Calculated properties

According to HSE12s, substitutional In on the Cu site (InCu) in cubic CuPt7 [Fm-3m] (1 out of 4) has a density of states within about 0.4 eV of the Fermi energy of 0.832 states/eV per atom. According to GGA-PBEsol, Pd substituting for Co in PuCo2Si2 [Fmmm] (1 in 12) has a density of states within about 0.4 eV of the Fermi energy of 1.697 states/eV per atom, a net μ_spin per cell of 0.000 μ_B and a maximum site-projected spin moment of 4.657 μ_B.